DFT results

Q: What does r2SCAN+rVV10 give for the reaction MoF6 → MoF5* + F* at a full inhibitor layer of aniline (bound by aniline → C6H6N* + ½ H2; 2.6 per nm²) on Mo (110), bare (1.54 nm² cell) (remark: the inhibitors move aside, over an unknown barrier)?
A: The Bader charge of the reacting F atom at the transition state is -0.73 e.